Calculations on β-MoTe2 (at 2 GPa) with DFT (LDA) yield a density of states N(E) averaged over approximately E_F ± 0.4 eV of 0.392 states/eV per atom.